{"compound": "CuNi3", "space_group": "Cmmm, No. 65", "method": "GGA-PBE", "lattice constant a [Å]": 2.581, "lattice constant b [Å]": 4.168, "lattice constant c [Å]": 8.345, "density [g/cm³]": 8.864, "mean distance to the nearest neighbour [Å]": 2.432}